The 119Sn Mössbauer spectrum of SrCu3Sn4O12 (Im-3) was studied in r2SCAN meta-GGA, where its chemical isomer shift of tin relative to SnO2 or CaSnO3 equals 0.09 mm/s, its Sn Mössbauer ΔEQ equals 0.06 mm/s, its electric field gradient Vzz at Sn equals -0.67 ×10²¹ V/m² and its (Vxx − Vyy)/Vzz at the Sn site equals 0.00.
Within r2SCAN meta-GGA, the 119Sn Mössbauer effect in Cu5SnO4(BO3)2 (P2_1/c) is found to have a chemical isomer shift of tin relative to SnO2 or CaSnO3 of 0.25 mm/s, a Sn Mössbauer ΔEQ of 1.04 mm/s, an electric field gradient Vzz at Sn of -11.8 ×10²¹ V/m² and a (Vxx − Vyy)/Vzz at the Sn site of 0.60.
Within r2SCAN+rVV10, the 119Sn Mössbauer effect in Y4SnAsSe2 (P2/m) is found to have a chemical isomer shift of tin relative to SnO2 or CaSnO3 of 1.90 mm/s, a Sn Mössbauer ΔEQ of 0.09 mm/s, an electric field gradient Vzz at Sn of -1.01 ×10²¹ V/m² and a (Vxx − Vyy)/Vzz at the Sn site of 0.39.
Within r2SCAN meta-GGA, the 119Sn Mössbauer effect in Sc6Sn2As (P-62m) is found to have a chemical isomer shift of tin relative to SnO2 or CaSnO3 of 1.76 mm/s, a Sn Mössbauer ΔEQ of -0.83 mm/s, an electric field gradient Vzz at Sn of 10.0 ×10²¹ V/m² and a (Vxx − Vyy)/Vzz at the Sn site of 0.00.
Within r2SCAN meta-GGA, the 119Sn Mössbauer spectrum of In4Ga3Sn2 (C2/c) is found to have a chemical isomer shift of tin relative to SnO2 or CaSnO3 of 2.52 mm/s, a Sn Mössbauer ΔEQ of -0.45 mm/s, an electric field gradient Vzz at Sn of 4.80 ×10²¹ V/m² and a (Vxx − Vyy)/Vzz at the Sn site of 0.94.
Within r2SCAN meta-GGA, the 119Sn Mössbauer effect in SnP7 (P2_1/c) is found to have a chemical isomer shift of tin relative to SnO2 or CaSnO3 of 3.32 mm/s, a Sn Mössbauer ΔEQ of 1.26 mm/s, an electric field gradient Vzz at Sn of -15.2 ×10²¹ V/m² and a (Vxx − Vyy)/Vzz at the Sn site of 0.14.
The 119Sn Mössbauer effect in PdSnP (P2_1/c) was studied in r2SCAN meta-GGA, where its chemical isomer shift of tin relative to SnO2 or CaSnO3 equals 2.19 mm/s, its Sn Mössbauer ΔEQ equals -0.84 mm/s, its electric field gradient Vzz at Sn equals 9.79 ×10²¹ V/m² and its (Vxx − Vyy)/Vzz at the Sn site equals 0.50.
The 119Sn Mössbauer spectrum of Mg2Ir3Sn (Cmmm) was studied in r2SCAN meta-GGA, where its chemical isomer shift of tin relative to SnO2 or CaSnO3 equals 1.04 mm/s, its Sn Mössbauer ΔEQ equals -0.44 mm/s, its electric field gradient Vzz at Sn equals 5.06 ×10²¹ V/m² and its (Vxx − Vyy)/Vzz at the Sn site equals 0.59.
Within r2SCAN+rVV10, the 119Sn Mössbauer effect in La6SnAs2Se3 (C2/m) is found to have a chemical isomer shift of tin relative to SnO2 or CaSnO3 of 2.02 mm/s, a Sn Mössbauer ΔEQ of 0.08 mm/s, an electric field gradient Vzz at Sn of -0.97 ×10²¹ V/m² and a (Vxx − Vyy)/Vzz at the Sn site of 0.39.
The 119Sn Mössbauer effect in BaInSn (P-6m2) was studied in r2SCAN meta-GGA, where its chemical isomer shift of tin relative to SnO2 or CaSnO3 equals 1.94 mm/s, its Sn Mössbauer ΔEQ equals 1.05 mm/s, its electric field gradient Vzz at Sn equals -12.6 ×10²¹ V/m² and its (Vxx − Vyy)/Vzz at the Sn site equals 0.00.
The 119Sn Mössbauer effect in K2Sn(SO4)2 (R-3m) was studied in r2SCAN meta-GGA, where its chemical isomer shift of tin relative to SnO2 or CaSnO3 equals 4.66 mm/s, its Sn Mössbauer ΔEQ equals 0.51 mm/s, its electric field gradient Vzz at Sn equals -6.15 ×10²¹ V/m² and its (Vxx − Vyy)/Vzz at the Sn site equals 0.00.
Within r2SCAN meta-GGA, the 119Sn Mössbauer spectrum of Cu6SnWS8 (F-43m) is found to have a chemical isomer shift of tin relative to SnO2 or CaSnO3 of 1.61 mm/s and a Sn Mössbauer ΔEQ of 0.00 mm/s.
The 119Sn Mössbauer effect in Ta6PtSn (Pm-3) was studied in r2SCAN meta-GGA, where its chemical isomer shift of tin relative to SnO2 or CaSnO3 equals 1.31 mm/s and its Sn Mössbauer ΔEQ equals 0.00 mm/s.
The 119Sn Mössbauer effect in In2SnO5 (Cmcm) was studied in r2SCAN meta-GGA, where its chemical isomer shift of tin relative to SnO2 or CaSnO3 equals 0.16 mm/s, its Sn Mössbauer ΔEQ equals -0.87 mm/s, its electric field gradient Vzz at Sn equals 10.1 ×10²¹ V/m² and its (Vxx − Vyy)/Vzz at the Sn site equals 0.44.
The 119Sn Mössbauer effect in YCu2Sn2 (C2/m) was studied in r2SCAN meta-GGA, where its chemical isomer shift of tin relative to SnO2 or CaSnO3 equals 1.76 mm/s, its Sn Mössbauer ΔEQ equals -1.41 mm/s, its electric field gradient Vzz at Sn equals 15.3 ×10²¹ V/m² and its (Vxx − Vyy)/Vzz at the Sn site equals 0.84.
The 119Sn Mössbauer spectrum of BaPtSnSi2 (I4mm) was studied in r2SCAN meta-GGA, where its chemical isomer shift of tin relative to SnO2 or CaSnO3 equals 2.02 mm/s, its Sn Mössbauer ΔEQ equals 0.54 mm/s, its electric field gradient Vzz at Sn equals -6.54 ×10²¹ V/m² and its (Vxx − Vyy)/Vzz at the Sn site equals 0.00.
Within r2SCAN meta-GGA, the 119Sn Mössbauer effect in Ti2AuSn (P4/mmm) is found to have a chemical isomer shift of tin relative to SnO2 or CaSnO3 of 1.59 mm/s, a Sn Mössbauer ΔEQ of 1.28 mm/s, an electric field gradient Vzz at Sn of -15.5 ×10²¹ V/m² and a (Vxx − Vyy)/Vzz at the Sn site of 0.00.
The 119Sn Mössbauer spectrum of BaAu2SnSb (I-4m2) was studied in r2SCAN+rVV10, where its chemical isomer shift of tin relative to SnO2 or CaSnO3 equals 2.47 mm/s, its Sn Mössbauer ΔEQ equals 1.64 mm/s, its electric field gradient Vzz at Sn equals -19.8 ×10²¹ V/m² and its (Vxx − Vyy)/Vzz at the Sn site equals 0.00.
The 119Sn Mössbauer effect in Ir2SnSi2 (I4/mmm) was studied in r2SCAN meta-GGA, where its chemical isomer shift of tin relative to SnO2 or CaSnO3 equals 2.23 mm/s, its Sn Mössbauer ΔEQ equals -0.62 mm/s, its electric field gradient Vzz at Sn equals 7.42 ×10²¹ V/m² and its (Vxx − Vyy)/Vzz at the Sn site equals 0.00.
Within r2SCAN meta-GGA, the 119Sn Mössbauer effect in Au2SnBi (Pm) is found to have a chemical isomer shift of tin relative to SnO2 or CaSnO3 of 2.67 mm/s, a Sn Mössbauer ΔEQ of 0.34 mm/s, an electric field gradient Vzz at Sn of -3.67 ×10²¹ V/m² and a (Vxx − Vyy)/Vzz at the Sn site of 0.92.
Within r2SCAN+rVV10, the 119Sn Mössbauer effect in BaCu2SnSe3S (P1) is found to have a chemical isomer shift of tin relative to SnO2 or CaSnO3 of 1.70 mm/s, a Sn Mössbauer ΔEQ of -0.28 mm/s, an electric field gradient Vzz at Sn of 3.31 ×10²¹ V/m² and a (Vxx − Vyy)/Vzz at the Sn site of 0.33.
The 119Sn Mössbauer effect in Ba2Pd2Sn (C2/c) was studied in r2SCAN meta-GGA, where its chemical isomer shift of tin relative to SnO2 or CaSnO3 equals 1.86 mm/s, its Sn Mössbauer ΔEQ equals -0.38 mm/s, its electric field gradient Vzz at Sn equals 4.23 ×10²¹ V/m² and its (Vxx − Vyy)/Vzz at the Sn site equals 0.67.
The 119Sn Mössbauer effect in Sr5Sn2As6 (Pbam) was studied in r2SCAN+rVV10, where its chemical isomer shift of tin relative to SnO2 or CaSnO3 equals 1.70 mm/s, its Sn Mössbauer ΔEQ equals 0.43 mm/s, its electric field gradient Vzz at Sn equals -4.90 ×10²¹ V/m² and its (Vxx − Vyy)/Vzz at the Sn site equals 0.55.
Within r2SCAN meta-GGA, the 119Sn Mössbauer effect in Na4MnSn3S8 (R-3m) is found to have a chemical isomer shift of tin relative to SnO2 or CaSnO3 of 2.20 mm/s, a Sn Mössbauer ΔEQ of -0.35 mm/s, an electric field gradient Vzz at Sn of 4.17 ×10²¹ V/m² and a (Vxx − Vyy)/Vzz at the Sn site of 0.21.
The 119Sn Mössbauer spectrum of SnNbF6 (C2/m) was studied in r2SCAN meta-GGA, where its chemical isomer shift of tin relative to SnO2 or CaSnO3 equals 4.67 mm/s, its Sn Mössbauer ΔEQ equals 0.16 mm/s, its electric field gradient Vzz at Sn equals -1.90 ×10²¹ V/m² and its (Vxx − Vyy)/Vzz at the Sn site equals 0.15.
The 119Sn Mössbauer effect in InSnAsSe (P3m1) was studied in r2SCAN+rVV10, where its chemical isomer shift of tin relative to SnO2 or CaSnO3 equals 1.84 mm/s, its Sn Mössbauer ΔEQ equals 0.33 mm/s, its electric field gradient Vzz at Sn equals -4.04 ×10²¹ V/m² and its (Vxx − Vyy)/Vzz at the Sn site equals 0.00.
The 119Sn Mössbauer spectrum of cubic SrSnO3 (Pm-3m) was studied in r2SCAN meta-GGA, where its chemical isomer shift of tin relative to SnO2 or CaSnO3 equals -0.08 mm/s and its Sn Mössbauer ΔEQ equals 0.00 mm/s.
Within r2SCAN meta-GGA, the 119Sn Mössbauer spectrum of Pt3SnSb5 (P2/m) is found to have a chemical isomer shift of tin relative to SnO2 or CaSnO3 of 2.05 mm/s, a Sn Mössbauer ΔEQ of 0.80 mm/s, an electric field gradient Vzz at Sn of -9.67 ×10²¹ V/m² and a (Vxx − Vyy)/Vzz at the Sn site of 0.16.
Within r2SCAN+rVV10, the 119Sn Mössbauer spectrum of LiTlSnBr6 (P-31c) is found to have a chemical isomer shift of tin relative to SnO2 or CaSnO3 of 1.09 mm/s, a Sn Mössbauer ΔEQ of 0.02 mm/s, an electric field gradient Vzz at Sn of -0.28 ×10²¹ V/m² and a (Vxx − Vyy)/Vzz at the Sn site of 0.00.
The 119Sn Mössbauer effect in Ba13Sn8Si6As22 (I-42m) was studied in r2SCAN+rVV10, where its chemical isomer shift of tin relative to SnO2 or CaSnO3 equals 2.55 mm/s, its Sn Mössbauer ΔEQ equals 1.28 mm/s, its electric field gradient Vzz at Sn equals -15.2 ×10²¹ V/m² and its (Vxx − Vyy)/Vzz at the Sn site equals 0.27.
Within r2SCAN meta-GGA, the 119Sn Mössbauer effect in Sr2HfSnO6 (Fm-3m) is found to have a chemical isomer shift of tin relative to SnO2 or CaSnO3 of -0.03 mm/s and a Sn Mössbauer ΔEQ of 0.00 mm/s.
The 119Sn Mössbauer effect in MnSnVSe3 (Cmcm) was studied in r2SCAN meta-GGA, where its chemical isomer shift of tin relative to SnO2 or CaSnO3 equals 2.46 mm/s, its Sn Mössbauer ΔEQ equals -0.90 mm/s, its electric field gradient Vzz at Sn equals 10.5 ×10²¹ V/m² and its (Vxx − Vyy)/Vzz at the Sn site equals 0.47.